Computed values

When a Te-for-I substitution (site 3 of 3) in W2O3I4 [P-1] (on 1 of 16 sublattice sites) is calculated with rVV10, the ΔE_sub is 1.2 eV.
We ran PBEsol on a Zr-for-Sc substitution in B2 ScRu [Pm-3m] (on 1 of 16 sublattice sites) and found that its D(E) averaged from about 0.4 eV below to about 0.4 eV above E_F is 0.882 states/eV per atom.
We ran PBEsol on a Nb-for-Hf substitution in Hf4RuRh3 [I4/mmm] (on 1 of 16 sublattice sites) and found that its D(E) averaged from about 0.4 eV below to about 0.4 eV above E_F is 0.822 states/eV per atom.
We ran vdW-DF3-opt2 on a (101) film of Mg3Zr4 (about 9 Å thick ({771} on the underlying cubic axes), with In for the outermost Mg) and found that its work function Φ is 3.8 eV.
We ran r²SCAN on the (010) face of CoTiRhSe4 [Cm] (5.2 Å thick layer) and found that its conduction band minimum below the vacuum level is 4.9 eV.
We ran r2SCAN+rVV10 on a Pd-for-Ni substitution in Y12Ni6Sn [Im-3] (on 1 of 12 sublattice sites) and found that its D(E) averaged from about 0.4 eV below to about 0.4 eV above E_F is 0.779 states/eV per atom.
We ran OFR2 on the (101) face of Ta3NbMn2 [P4/mmm] (11.7 Å thick layer) (remark: doubtful: it includes the strain energy of another functional's geometry) and found that its surface energy σ is 3.1 J/m^2.
We ran r²SCAN on a neutral Zn-on-Cu antisite in HfCuZn [P-6m2] (36-atom cell) and found that its average outward breathing displacement of the defect's nearest neighbours is -0.008 Å and its largest host-atom relaxation distance is 0.284 Å.
When an As-for-S substitution in Rb3TaS2Se2 [Fmm2] (with 25% arsenic) is calculated with AM05, the net magnetic moment of the simulation cell (spin only) is 1 μ_B and the maximum site-projected spin moment is 0.292 μ_B.
We ran r²SCAN on a W-for-Ti substitution (next to 1 Pd and 13 Ti) in Ti4Pd [I4/mmm] (on 1 of 20 sublattice sites) and found that its D(E) averaged from about 0.4 eV below to about 0.4 eV above E_F is 1.068 states/eV per atom.
When the (100) face of Ag2CuSnSe4 [I-42m] (8.5 Å thick layer) is calculated with PBEsol, the surface energy σ is 0.6 J/m^2.
When the (11-20) face of YCuP [P-6m2] (5.8 Å thick layer) is calculated with r²SCAN, the surface energy σ is 1.5 J/m^2.